Computed values

## Y₆Al₂C(1 1 1) surface in Fm3̄m, #225, 5.5 Å thick
r²SCAN+SOC results
computed band-gap energy: 0.00 eV

## Hf₂MoPtSi₂ in Pmc2₁, #26
hybrid DFT (HSE06) results
computed band-gap energy: 0.00 eV